## Ca<sub>3</sub>Zn<sub>9</sub>In<sub>2</sub>Ga (Fmm2)
SevenNet-0 (machine-learned potential) results
volume: 20.6 Å³/atom

## Ba<sub>2</sub>SrO<sub>3</sub> (Immm)
PBEsol results
calculated widest gap near the Fermi level: 2.023 eV
calculated gap between filled and empty levels: 2.023 eV

## Ga<sub>4</sub>AlN<sub>2</sub>P<sub>3</sub>, (11-20)-cut slab, ~7 Å thick, indexed on the ordered crystal's axes
TM results
electron affinity: 4.20 eV

## MgGeSn<sub>2</sub>O<sub>6</sub> (R3), Bi<sub>Sn</sub> (site 1 of 2), sublattice concentration 1/8
PBEsol results
substitution energy: 1.63 eV

## (10-10)-oriented HfOsAs surface (P-62m), d<sub>slab</sub> = 22.5 Å
PBEsol results
work function: 3.93 eV

## RbAgH2Br4 (I222), S substituting for Br, 1 in 16
r²SCAN results
remark: doubtful: the result may have an error that comes from the set-up or the analysis
largest spin moment on one atom: 0.171 μB

## HfTi2C (Cmmm), (100) surface, 11.4 Å film
LDA results
remark: doubtful: it includes the strain energy of another functional's geometry
surface energy: 2.14 J/m2

## Sr<sub>2</sub>IrZn<sub>7</sub> (P-4m2), V<sub>Sr</sub><sup>×</sup>, periodic cell with 30 atoms
SG4 results
density of states within about 0.4 eV of the Fermi level: 0.503 states/eV per atom

## Zr<sub>4</sub>Ag (I4/mmm), Zr<sub>Ag</sub><sup>×</sup>, periodic cell with 25 atoms
HSE06 results
density of states within about 0.4 eV of the Fermi level: 0.960 states/eV per atom

## Zr<sub>2</sub>NbAg (P4/mmm)
PBEsol results
density of states within about 0.2 eV of the Fermi level: 1.045 states/eV per atom
mean Fermi velocity: 3.231 10⁵ m/s
shear modulus (Hill average): 33.73 GPa
Young's modulus (Hill average): 92.47 GPa
elastic constant C11: 154.1 GPa
elastic constant C12: 127.4 GPa

## CuAg3Zn2Zr2Se8 (C2)
PET-OMat-S (machine-learned potential) results
bulk modulus: 49 GPa

## Zr3RuRh2 (P-3m1)
PET-OMAD-S (machine-learned potential) results
remark: without LO-TO splitting
highest zone-center phonon frequency: 195 cm-1

## tribarium silicate (I4/mcm), Lu<sub>Ba</sub> (8-fold site), sublattice concentration 1/12
MACE-MPA-0 (machine-learned potential) results
substitution energy: -0.74 eV

## NbMo15 (Pm-3m), neutral B interstitial, 32-atom cell, Nb-rich
HSE06 results
remark: doubtful: it includes the strain energy of another functional's geometry
formation energy: 1.57 eV

## Ti4RuAg (P4/mmm), (110) surface, 8.5 Å film
HSE06 results
remark: doubtful: it includes the strain energy of another functional's geometry
surface energy: 2.20 J/m2

## HfZr<sub>2</sub>N (Immm), V<sub>N</sub><sup>×</sup>, periodic cell with 36 atoms
SG4 results
density of states within about 0.4 eV of the Fermi level: 0.699 states/eV per atom

## La<sub>2</sub>WMoC<sub>3</sub> (Cm), B<sub>C</sub> (next to 1 Mo and 1 W), 16.7% B doping
optPBE-vdW results
density of states within about 0.4 eV of the Fermi level: 0.552 states/eV per atom

## Pt2SnGeSe2 (P21)
PET-OMat-S (machine-learned potential) results
volume: 20.3 Å³/atom

## Pb4SnZnTe6 (P1), neutral Pb vacancy (site 3 of 4), 36-atom cell, from the pure elements
HSE06 results
remark: doubtful: it includes the strain energy of another functional's geometry
formation energy: 1.72 eV

## ScIn<sub>2</sub>CrO<sub>6</sub> (R3), Mn<sub>Cr</sub>, sublattice concentration 1/4
HSE06 results
calculated widest gap near the Fermi level: 2.642 eV
calculated gap between filled and empty levels: 2.642 eV
net spin moment of the cell: 13 μB
largest spin moment on one atom: 3.528 μB

## MgZn5Ge3O12 (P1)
PBEsol results
mean electronic relative permittivity: 3.489
long-wavelength refractive index (mean over directions): 1.868

## RuIr (P-6m2), (11-20) surface, 5.4 Å film
HSE06 results
work function: 4.74 eV

## ordered Ta<sub>0.25</sub>Nb<sub>0.75</sub>Zn<sub>3</sub> (P-6m2)
HSE06 results
formation energy: 0.04 eV/atom

## Mo<sub>2</sub>Si<sub>3</sub>C<sub>5</sub> (Imm2)
MACE-MPA-0 (machine-learned potential) results
volume: 11.5 Å³/atom

## K2CuCoH6, (11-20) film, about 11 Å thick (on the ordered crystal's own axes), with Cl for the outermost H
HISS results
ionization energy: 6.64 eV

## (100)-oriented Y<sub>2</sub>Pt<sub>2</sub>In surface (P4/mbm), d<sub>slab</sub> = 15.4 Å
PBEsol results
calculated band gap: 0.00 eV

## Ca<sub>2</sub>MnI<sub>6</sub> (R-3), nanosheet, thickness of 2 layers
HSE06 results
ionization energy: 7.00 eV

## TaMo<sub>5</sub>Pt<sub>10</sub> (Immm)
PET-OMAD-S (machine-learned potential) results
shear modulus (Hill average): 119.1 GPa
Young's modulus (Hill average): 311.8 GPa
highest zone-centre vibration of the computed cell: 218.8 cm⁻¹
energy of mixing from Mo3Pt5 and Ta3Pt5 in the Cmmm structure: 24.00 meV/atom
Poisson's ratio (Hill average): 0.308
longitudinal speed of sound in a polycrystal: 4.889 km/s

## LaIr2B2C (I4/mmm), (100) surface, 5.8 Å film
PBEsol results
surface energy: 2.30 J/m2

## ZrV<sub>2</sub>SnSe<sub>8</sub> (C2), nanosheet, layer number N = 1
r²SCAN results
density of states within about 0.2 eV of the Fermi level: 0.295 states/eV per atom
spin polarisation near the Fermi level: 66.42 %
largest spin moment on one atom: 1.427 μB

## Zr<sub>4</sub>GaCo (I422)
PBEsol results
remark: doubtful: the cell and its end members may not have kept one structure
energy of mixing from Zr2Co and Zr2Ga in the I4/mcm structure: 45.52 meV/atom

## (001)-oriented EuIrSn<sub>2</sub> surface (Cmcm), d<sub>slab</sub> = 11.2 Å
HSE06 results
net magnetic moment: 1.77 μB/atom